Calculated properties

## 4H-SiC in P63mc, La on C's site, 4H polytype, hexagonal (h) C site, charge +2, 1 unpaired electron, La relaxed off the site
DFT (PBEsol) results
remark: from a small supercell, whose images affect the defect strongly; sensitive to a small gap between the defect's levels
stretching force constant between La and Si (the nearest Si among the neighbors of La and of its starting site): 9.7 eV/Å²
stretching force constant between La and C (the nearest C among the neighbors of La and of its starting site): 2.8 eV/Å²
stretching force constant between La and C (the 2nd nearest C among the neighbors of La and of its starting site): 2.5 eV/Å²
stretching force constant between La and Si (the 2nd nearest Si among the neighbors of La and of its starting site): 8.1 eV/Å²
stretching force constant between La and Si (the 3rd nearest Si among the neighbors of La and of its starting site): 8.1 eV/Å²
stretching force constant between La and C (the 3rd nearest C among the neighbors of La and of its starting site): 1.7 eV/Å²